Simulation summary

Q: What does r2SCAN give for an O atom (bonded to 1 In, 1 Ga and 2 Zn; 3.65 Å from the defect) at an O vacancy (charge +2; the missing O was bonded to 2 In and 2 Zn; nearest metals In at 2.4 Å, Zn at 2.5 Å, Zn at 2.5 Å, In at 2.7 Å and Zn at 3.0 Å) in amorphous phase of In-Ga-Zn-O with 5:1:3 cation stoichiometry (remark: such values missed their lab check; a learned potential made the glass)?
A: The electric quadrupole coupling constant C_Q of the O-17 nucleus is -2.91 MHz and the EFG asymmetry parameter η is 0.33.